Task: estimate the ωB97M-V//r2SCAN+rVV10 result for the reaction Ag* + Cl* + C2H6(g) → Ag(C2H5)* + HCl(g) at a top Ag atom (originally bonded to 4 Cl) on AgCl(100) surface (simulation cell with a 1.81 nm² cross-section parallel to the surface) (remark: not checked against measurements; a state may be metastable; the whole slab distorted, so it may not be the real surface).
Answer: reaction energy of the ligand's uptake 2.49 eV

Task: estimate the r2SCAN+rVV10 result for tetragonal (P42/nmc) Hf0.5Zr0.5O2 with Ba on 3.12% of the cation sites and Ta on 6.25% of the cation sites (stress-free, one quasi-random Zr15Hf14Ta2BaO64 cell) (remark: this method missed its lab check; the tetragonal cell is distorted, and is tetragonal only on average).
Answer: energy relative to the polar Pca21 phase 34.9 meV per formula unit

Q: What does rev-vdW-DF2 give for COOH on CO-precovered Ru(101̄5) (8.9 CO/nm²) (1.35 nm² of surface per periodic cell) (remark: the layer rearranges into a higher form than its reference, and a lower one may exist; the search may have missed a lower arrangement of the layer)?
A: The shortest bond from adsorbate O to surface Ru is 2.10 Å, the shortest bond from adsorbate C to surface Ru is 2.03 Å, the longest O-C bond length within the adsorbate is 1.32 Å and the O-H bond length within the adsorbate is 0.99 Å.

Task: estimate the RPBE on r2SCAN geometries result for Mn on the Al site in IrAl intermetallic in Pm3̄m (remark: not checked against measurements).
Answer: solution energy (against bulk Mn and bulk Al) 0.92 eV

Task: estimate the DFT-HSE06 result for W on Hf's site next to a vacancy of O in HfZrO4 in Pc (polar orthorhombic phase, Hf and Zr in alternate (001) planes, charge -1, spin 1/2, on the O site with 1 Hf and 2 Zr at a mean 2.11 Å, about C1 symmetry, nucleus: Zr with 7 O at 2.03 to 2.32 Å, 3.44 Å from the atom with the most spin) (remark: hardly checked against measurements for such a metal; this charge is never the stable one; the ground state is unsure; the isotropic part is numerically unsure by about 3 MHz; the isotropic part lacks core polarization).
Answer: principal ⁹¹Zr hyperfine value (smallest in size) -6.48 MHz, principal ⁹¹Zr hyperfine value (middle in size) -7.41 MHz and principal ⁹¹Zr hyperfine value (largest in size) -7.76 MHz

Q: What does HSE06 ΔSCF give for a Si atom (bonded to 1 H at 1.48 Å, 2 O at 1.62 to 1.64 Å and 1 Si at 2.30 Å; bonded to the added H; at the interface) at interstitial H (charge -1; 1.0 Å into the amorphous SiO2 from the interface) in a stack of SiO₂ on Si₀.₅Ge₀.₅(001) pseudomorphic to Si (remark: atoms' shifts narrowly missed their lab check; one small model of the interface; the alloy is an ordered stand-in; includes a wider rearrangement of the stack; atoms move off their sites; the frozen core made Si's shifts 12% too large in test molecules)?
A: The core-level Si 2p binding-energy shift (relative to the mean line inside the Si0.5Ge0.5 without the defect) is 1.38 eV.

Task: estimate the DFT-r2SCAN result for an O vacancy next to 2 substitutional N on 2 neighboring O sites, near the interface of amorphous SiO₂ on amorphous InGaZnO₄ (z = 3.3 Å into amorphous InGaZnO₄, with z = 0 at interface 1) (remark: one site in one model; a metastable level in HSE06; the glass itself may hold the carrier; includes a wider rearrangement of the stack; the same calculation in HSE06 missed its lab check).
Answer: transition level above valence band of amorphous InGaZnO4 (+2/+1) 1.07 eV

Task: estimate the DFT-PBEsol result for Σ5 (210)[001] STGB self-diffusion in fcc Au (remark: the same calculation in r2SCAN missed its lab check).
Answer: migration barrier of the Au vacancy (along [001]) 0.39 eV and migration barrier of the Au vacancy (along [1-20]) 0.38 eV

Q: What does B2GP-PLYP-D3(BJ)//ωB97X-D3(BJ) give for the gas-phase dissociative ionization e⁻ + SiCl(NMe2) → SiCl + NMe2⁺ (rearranged) + 2 e⁻ (remark: not checked against measurements)?
A: The thermochemical threshold energy at 0 K is 9.78 eV.

Q: What does HSE06 (relaxed in HSE06) give for interstitial H in amorphous In-W-Zn oxide (In:W:Zn = 3:1:2) (mean over samples, Fermi level at the conduction band minimum, against ½H2) (remark: a learned potential made the glass; the activation energy is too high, to judge by measurements on In-Ga-Zn oxides)?
A: The lowest formation energy plus long-range migration barrier (charge +1) is 0.65 eV.

Task: estimate the r2SCAN+rVV10//rev-vdW-DF2 result for CH₃CH(CH₃)OH adsorbed on the Si/Ti-terminated Ti₅Si₃(0001) surface (remark: the same calculation in rev-vdW-DF2 missed its lab check on binding energies; run without spin, with rev-vdW-DF2's change with spin added; the program warned about an electronic state).
Answer: harmonic free energy of adsorption at 10 Pa (200 °C) -0.08 eV, harmonic free energy of adsorption at 10 Pa (300 °C) 0.17 eV and harmonic free energy of adsorption at 10 Pa (400 °C) 0.41 eV

Q: What does PBEsol on rescaled r2SCAN geometries give for a freestanding 0.66 nm thick membrane with (112) surface orientation, made of niobium phosphide in I4₁md (6-atomic-layer slab with inequivalent surfaces, ordered Cl overlayer adsorbed on the Nb-terminated top at a coverage of 3.4 atoms nm⁻², current in the [111̄] direction at 300 K) (remark: not checked against measurements; functionals differ widely on its moments)?
A: The ballistic conductance per width is 2.37 G₀/nm, the ballistic conductance per cross-sectional area is 0.282 ×10¹⁵ S/m², the ratio to the bulk's ballistic conductance per area is 7.34, the ratio to the bulk's conductivity (at the same constant relaxation time) is 4.01 and the ratio to the clean film's ballistic conductance (along the same crystal direction) is 0.696.